C2InPbY6 (No. 123) by LDA -> density 6.545 g/cm³, mean nearest-neighbour distance 2.602 Å, unit-cell parameter a 4.814 Å, lattice constant c 9.626 Å, mean distance d_avg of the 12 nearest atoms from the In site 3.388 Å
KCu2VSe4 (potassium copper vanadium selenide) (No. 40), under biaxial strain of -2% in the (100) plane by PBE -> reciprocal of the direction-averaged inverse hole effective mass 0.923 m_0, strain energy per atom 3.601 meV per atom, average in-plane normal stress (+ tensile, − compressive) -1.090 GPa